DFT results

crystal; space group; functional; energy relative to the composition-weighted average of RbBrF2 and CsBrF2 in their R-3m forms [meV/atom]
CsRb2Br3F6; C2/m; r2SCANh; 0.515